First-principles data

Task: estimate the PW91 result for a (100)-oriented surface of t-hafnia (5.4 Å slab) (remark: doubtful: it includes the strain energy of another functional's geometry).
Answer: surface energy 1.80 J/m²

Q: What does revPBE give for a (11-20)-oriented surface of hexagonal HfMoN2 [P-6m2] (7.3 Å slab) (remark: doubtful: it includes the strain energy of another functional's geometry)?
A: The surface energy is 2.03 J/m².

Task: estimate the r²SCAN result for a (111)-oriented surface of cubic palladium [Fm-3m] (4.5 Å slab) (remark: doubtful: it includes the strain energy of another functional's geometry).
Answer: surface energy 1.52 J/m²
Experimentally, Pd (fcc, Fm-3m) has a mean surface energy of 2.1 J/m².

Q: What does PET-OMAD-S (machine-learned potential) give for a (10-10)-oriented surface of trigonal VMoN2 [P-3m1] (9.6 Å slab)?
A: The surface energy is 2.03 J/m².

Q: What does GGA-PBEsol give for a (10-10)-oriented surface of Fe2P-type Pt2Ge [P-62m] (17.7 Å slab) (remark: doubtful: it includes the strain energy of another functional's geometry)?
A: The surface energy is 1.59 J/m².

Q: What does GGA-PBE give for the (001) surface of rock-salt YN [Fm-3m] (17.2 Å film)?
A: The surface energy is 0.99 J/m².

Task: estimate the GGA-PBEsol result for a (110)-oriented surface of α-tungsten (11.2 Å slab).
Answer: surface energy 3.62 J/m²
In the lab, W (Im-3m) shows a mean surface energy of 2.9 J/m².

Task: estimate the r²SCAN result for a (111)-oriented surface of L12 LaPd3 [Pm-3m] (4.8 Å slab) (remark: doubtful: it includes the strain energy of another functional's geometry).
Answer: surface energy 1.08 J/m²

Task: estimate the MACE-MPA-0 (machine-learned potential) result for a (010)-oriented surface of orthorhombic PdNiGeSi [Pmc21] (11.8 Å slab).
Answer: surface energy 1.40 J/m²

Task: estimate the GGA-PBEsol result for a (110)-oriented surface of zincblende boron antimonide (5.5 Å slab).
Answer: surface energy 1.40 J/m²

Q: What does GGA-PBE give for a (010)-oriented surface of orthorhombic ordered Sn0.5Ge0.5N [Ima2] (7.7 Å slab) (remark: doubtful: it includes the strain energy of another functional's geometry)?
A: The surface energy is 0.98 J/m².

Q: What does PW91 give for a (111)-oriented surface of β-cobalt (8.0 Å slab) (remark: doubtful: it includes the strain energy of another functional's geometry)?
A: The surface energy is 2.02 J/m².
In the lab, Co (Fm-3m) shows a mean surface energy of 2.282 J/m² (high temperature, near melting point).